Computed values

GGA-PBEsol run on CuZr2 (No. 12), at 5 GPa (remark: without LO-TO splitting) finished: highest phonon wavenumber at q = 0 (without LO–TO splitting) = 257 1/cm
LDA run on InOSn3 (No. 221), -1% biaxial strain parallel to (001) (remark: without LO-TO splitting) finished: highest phonon wavenumber at q = 0 (without LO–TO splitting) = 98 1/cm
GGA-PBEsol run on C6N6Na2RuZn (No. 225) (remark: without LO-TO splitting) finished: highest phonon wavenumber at q = 0 (without LO–TO splitting) = 2199 1/cm
r²SCAN run on ordered Cd0.5Zn0.5Se0.5Te0.5 (No. 24), at 6 GPa (remark: without LO-TO splitting) finished: highest phonon wavenumber at q = 0 (without LO–TO splitting) = 237 1/cm